Computed values

At the LDA level, BaPbZr2O6 in Pmm2 (-1.5% uniaxial strain along [001]) shows a lattice constant a of 4.134 Å, a lattice constant b of 8.260 Å, a lattice constant c of 4.096 Å, a density of 7.396 g/cm³, a longest distance from Ba to its first shell of neighbours of 3.070 Å and a mean transverse strain of 0.411 %.